First-principles data

compound & case & functional & remark & result \\
\hline
aqueous oxidation of the Si-C bond of Si(OSiH3)3-CH3 (a cluster model of a low-k organosilicate) by HO2⁻ & reactants plus 3 explicit H2O, etchant conc. 1 M, multistep oxidative route & ωB97M-V/C-PCM//B3LYP-D4 & this method missed its lab check; the change with temperature is unreliable; probably too high, as this functional overestimates saddles with a long O-O bond & log10 of the Eyring rate constant per bond (s⁻¹) at 80 °C and 1 M etchant -5.9 \\
Si–Si backbond rupture by OH⁻ in an aqueous medium at a Si(100) site modeled as SiF$_{2}$-Si on an edge of a Si10 cage with H termination & associative pathway, 3 additional explicit waters, etchant concentration 1 mol/L & PBE0-D3(BJ)/SMD//B3LYP-D4 & this method missed its lab check; the change with temperature is unreliable; rough, as its top isn't a saddle & log10 of the Eyring rate constant per bond (s⁻¹) at 80 °C and 1 M etchant 4.5 \\
rupture of the Si–N linkage of Si(NH$_{2}$)$_{2}$(OH)–N(SiH$_{3}$)$_{2}$ (a molecular model of silicon nitride) by HF and H$_{3}$O⁺ acting together in water & 3 extra explicit H2O, [preassociated etchant] = 1 M, associative mechanism & PBE0-D3(BJ)/SMD//B3LYP-D4 & this method missed its lab check; the change with temperature is unreliable; probably overstates the barrier, as another protonated group would leave first; ωB97M-V's Si-N barriers are far below those from measured etch rates & log10 of the per-bond transition state theory rate in s⁻¹ at 80 °C with 1 M preformed etchant complex 6.9 \\
aqueous cleavage of the B-O bond of B(OH)2-OSi(OH)3 (a cluster model of borosilicate glass) by OH⁻ with N(CH3)4⁺ & 3 extra explicit H2O, [preassociated etchant] = 1 M, associative mechanism & ωB97M-V/C-PCM//B3LYP-D4 & this method missed its lab check; the change with temperature is unreliable & log10 of the per-bond transition state theory rate in s⁻¹ at 80 °C with 1 M preformed etchant complex 6.0 \\